r²SCAN gives CrCo2ZnN (space group P4/mmm) a mean Bader basin volume (Cr) of 10.0 Å³, a mean Bader basin volume (Co) of 11.2 Å³, a mean Bader basin volume (Zn) of 13.1 Å³ and a mean Bader basin volume (N) of 8.1 Å³.